First-principles data

Pd5Cu4 (I4/mmm), (101) surface, 13.4 Å film
functional: hybrid DFT (HSE06)
electron work function: 4.9 eV

CuAu<sub>5</sub>Sn<sub>4</sub>, (110) thin film, about 12 Å thick, with Ag for the outermost Sn
functional: DFT-PBEsol
electron work function: 4.6 eV